Computed values

We ran r2SCAN+U on NiMgLa2O5 (P21/m) and found that its site magnetic moment (max.) is 1.67 Bohr magnetons and its energy by which FM order is favored over the best competing order is -74 meV per magnetic atom. When Au5Pd3 (P-6m2) is calculated with a learned potential, at 300 K with vibrations, on a structure that the potential relaxed and DFT didn't, the finite-temperature volume V at 300 K (MLIP, vibrations included) is 16.08 A^3/atom. When AgSbS2 (silver antimony sulfide) (Pnma) is calculated with DFT-r2SCAN, the bulk modulus B is 34 GPa. When WMg2Se5 (P-6m2) is calculated with r2SCAN+rVV10, the cell volume per atom is 21.4 A^3/atom. When Ti2Mo (I4/mmm) is calculated with DFT-r2SCAN, the formation energy is -0.04 eV per atom. When CrAlScFeTe6 (P21/m) is calculated with r2SCAN+rVV10, the site magnetic moment (max.) is 3.40 Bohr magnetons, the net magnetization is 0.00 T and the energy by which FM order is favored over the best competing order is -90 meV per magnetic atom. We ran r2SCAN+rVV10 on the (110) GaKSe2 surface (I-4m2) (remark: may be polar) and found that its E_surf is 0.95 J m-2. We ran DFT-r2SCAN on GaSrS3 (Cmmm) and found that its cell volume per atom is 22.6 A^3/atom. When Rh2BiO6 (Pnnm) is calculated with DFT-r2SCAN, the bulk modulus B is 177 GPa. When Mn4SrRb2P4 (Amm2) is calculated with DFT-HSE06, the theoretical direct band gap is 1.07 eV. When Ni2MgH3 (Cmce) (species: H2, floor: H2 0.35) is calculated with r2SCANh, the average H2 desorption energy for complete release is 0.57 eV per molecule and the total releasable H2 content by weight is 2.09 %. We ran DFT-r2SCAN on TiSi (titanium monosilicide) (Pnma) (nonmagnetic calculation) and found that its cell volume per atom is 14.7 A^3/atom.